Computed values

When antimony on the selenium site (site 2 of 5) in Ga4Al4Te3Se5 in P3m1, no. 156 (substitution level 1/20) is calculated with MS0, the net magnetic moment of the simulation cell (spin only) is 0.999 μB and the maximum atom-resolved spin moment is 0.165 μB.

When the neutral germanium vacancy (site 3 of 15) in Ge15C in P1, no. 1 (periodic cell with 32 atoms) is calculated with r2SCAN meta-GGA, the mean outward NN displacement Δr around the defect is -0.274 Å and the max. displacement of host atoms is 0.454 Å.

We ran r2SCAN meta-GGA on CaAu2Al in Pnma, no. 62 and found that its ΔH_f is -0.74 eV per atom.

We ran r2SCAN meta-GGA on a sheet of ScBiTe3 in R3m (1 layer) (remark: doubtful: it includes the strain energy of another functional's geometry) and found that its ΔH_f is -0.81 eV per atom.